DFT results

crystal & space group & method & E$_f$ [eV/atom] \\
\hline
V4C3 & R-3m & DFT (r2SCAN) & -0.63 \\